TaNb6Ru7 (P-1), Hf substituting for Nb (8-fold site), 1 in 12; HSE06; substitution energy: -0.83 eV
tetragonal Y$_3$PdAg$_2$ (P4/mmm); PBEsol; lowest optical phonon frequency at Γ (imaginary shown as negative): 59.78 cm⁻¹
LaNiSi2, (11-20) film, about 8 Å thick (on the ordered crystal's own axes); vdW-DF-cx; computed band-gap energy: 0.00 eV
tetragonal Ca$_2$Pd$_3$AuAs$_4$ (P$\bar{4}$m2), neutral As vacancy (VAs) (site 3 of 3), 40-atom supercell; r2SCAN; density of states N(E) averaged over approximately E$_F$ ± 0.4 eV: 0.409 states/eV per atom
Nb6CN2 (P312), As substituting for N (site 2 of 2), 1 in 6; r2SCAN; density of states N(E) averaged over approximately E$_F$ ± 0.4 eV: 0.390 states/eV per atom
monoclinic Nb$_2$V$_2$C$_3$ (C2/m), (001) face, 10.0 Å thick film; r2SCAN; E$_{surf}$: 2.36 J/m^2
LaSeO3F (P21/m), (010) surface, 3.7 Å film; r2SCAN; E$_{vac}$ − E$_{VBM}$: 6.31 eV
rhombohedral Ta$_6$Nb (R$\bar{3}$), (11$\bar{2}$0) face, 12.3 Å thick film; r2SCAN; average nearest-neighbor distance ⟨d$_{NN}$⟩: 2.755 angstrom; slab thickness between the outermost nuclei: 10.98 angstrom; shortest interatomic distance d$_{min}$: 2.633 angstrom
rhombohedral CoNi$_5$Al$_9$ (R3); rMS-RPBEl (remark: doubtful: it includes the strain energy of another functional's geometry); ΔE$_{mix}$ vs. P$\bar{3}$m1 Co$_2$Al$_3$ and P$\bar{3}$m1 Ni$_2$Al$_3$: -5.043 meV atom⁻¹
rhombohedral KLaIn$_2$Cl$_6$ (R3), Se incorporated on the Cl sublattice (SeCl) (site 2 of 2), 1 in every 18 substituted; PET-OMat-S (machine-learned potential); substitution energy: 2.35 eV
VCr5Pd2 (P-4m2); PBEsol; bulk modulus B$_0$: 248 GPa
hexagonal ordered Hf$_{0.5}$Zr$_{0.5}$Sb$_{0.5}$As$_{0.5}$ (P$\bar{6}$m2), neutral Hf vacancy (VHf), supercell size: 32 atoms, reference: pure elements; PBEsol; E$_f$: 2.47 eV
monoclinic ZnSn$_4$ (C2/c); PBEsol; density of states N(E) averaged over approximately E$_F$ ± 0.4 eV: 0.477 states/eV per atom
CuGa4 (P3121); r2SCAN+rVV10; formation enthalpy: 0.01 eV atom⁻¹
orthorhombic Hf$_2$Cu$_3$Ga (Fmmm), neutral Hf vacancy (VHf) (next to 8 Cu, 4 Ga and 2 Hf), supercell size: 36 atoms, reference: pure elements; r2SCAN+SOC (remark: doubtful: it includes the strain energy of another functional's geometry); E$_f$: 2.58 eV
monoclinic Pb$_2$SO$_4$F$_2$ (C2/c), (001) face, 16.4 Å thick film; PBEsol; electron affinity (EA): 2.04 eV
cubic Fe$_5$Al$_3$ (Im$\bar{3}$m), Ga incorporated on the Al sublattice (GaAl), 1 in every 12 substituted; PBEsol; unit-cell parameter a: 5.634 angstrom; mean dopant–neighbour distance over the 8 closest atoms: 2.431 angstrom; ΔV$_{atom}$/V$_{atom}$: 0.149 %
trigonal LaScNi$_2$Sn$_2$ (P$\bar{3}$m1), As incorporated on the Sn sublattice (AsSn), with 25% arsenic; r2SCAN; density of states N(E) averaged over approximately E$_F$ ± 0.4 eV: 0.533 states/eV per atom
orthorhombic K$_2$AuCoO$_4$ (Amm2), (010) face, 8.8 Å thick film; PBEsol; work function Φ: 3.04 eV
Ca4BiTe2Br (I4/mmm), (100) surface, 9.4 Å film; GAM; E$_{vac}$ − E$_{VBM}$: 3.79 eV
monoclinic LaPdAuSn$_2$ (P2$_1$/m), (010) face, 9.2 Å thick film; PBEsol; density of states N(E) averaged over approximately E$_F$ ± 0.2 eV: 0.567 states/eV per atom
Co2PdNi (P-6m2), (11-20) surface, 7.7 Å film; rMS-RPBEl (remark: doubtful: it includes the strain energy of another functional's geometry); E$_{surf}$: 1.80 J/m^2
orthorhombic La$_2$ScIr$_4$Sb$_3$ (C222), Cu incorporated on the Ir sublattice (CuIr) (site 1 of 3), 1 in every 12 substituted; r2SCAN+rVV10; density of states N(E) averaged over approximately E$_F$ ± 0.4 eV: 0.564 states/eV per atom
monoclinic In$_2$Ge$_2$O$_7$, Y incorporated on the In sublattice (YIn), 1 in every 6 substituted; ωB97X; computed widest DOS gap near the Fermi level E$_F$: 9.004 eV; computed electronic gap between occupied and empty levels: 9.004 eV; vs measured: undoped In2Ge2O7 (C2/m): band gap = 4.43 eV
cubic MnNi$_2$Zn (Fm$\bar{3}$m), neutral Zn vacancy (VZn), supercell size: 32 atoms, reference: pure elements; SOGGA (remark: doubtful: it includes the strain energy of another functional's geometry); E$_f$: 2.63 eV
orthorhombic BaTeS$_3$ (Pnma); r2SCAN; formation enthalpy: -1.09 eV atom⁻¹
monoclinic In$_5$GaP$_6$ (C2); SevenNet-0 (machine-learned potential); lowest optical phonon frequency at Γ (imaginary shown as negative): 71.85 cm⁻¹
orthorhombic Ba$_4$Zn$_3$Ge (Pmm2), Sn incorporated on the Ge sublattice (SnGe), 1 in every 4 substituted; r2SCAN; density of states N(E) averaged over approximately E$_F$ ± 0.4 eV: 0.861 states/eV per atom
Ba4SnSi2Ge9 (Cm); PBEsol; average distance d$_{avg}$ from Sn to the 5 nearest atoms: 2.842 angstrom; average distance d$_{avg}$ from Si to the 5 nearest atoms: 2.654 angstrom
stannite MgCu$_2$SnSe$_4$, neutral Mg-on-Cu antisite defect (MgCu), supercell size: 32 atoms, reference: pure elements; r2SCAN; E$_f$: -1.32 eV
tetragonal Sc$_4$Co$_3$Ga (P4/mmm), neutral Co-on-Ga antisite defect (CoGa), 32-atom supercell; r2SCAN; density of states N(E) averaged over approximately E$_F$ ± 0.4 eV: 0.479 states/eV per atom; degree of spin polarisation around E$_F$: 8.05 %; M$_{tot}$ per cell: 5.669 μ_B; largest on-site spin moment: 1.650 μ_B
monoclinic ordered W$_{0.5}$Mo$_{0.5}$S$_{1.75}$Te$_{0.25}$ (Pm), Br incorporated on the Te sublattice (BrTe), 1 in every 4 substituted; HSE06+D3(BJ) (remark: doubtful: it includes the strain energy of another functional's geometry); substitution energy: 0.68 eV